Task: estimate the r2SCAN meta-GGA result for an O atom (bonded to 1 In, 1 Ga and 1 Zn; 3.05 Å from the defect) at interstitial H (charge -1; as H on metal; nearest metals Zn at 1.6 Å, In at 2.5 Å, Zn at 2.7 Å, Zn at 3.0 Å and In at 3.1 Å) in a-InGaZnO₄ (low density, 4.75 g/cc) (remark: not checked against measurements; a learned potential made the glass; usually not the lowest form at this charge; includes a lasting rearrangement of the glass; without the cell's charged background, about 0.2 eV higher per unit of positive charge; with the core hole its sign may differ).
Answer: initial-state ΔBE(O 1s) vs. the O mean in the defect-free film -0.18 eV and initial-state chemical shift of the O 1s XPS binding energy from the same atom's defect-free value -0.09 eV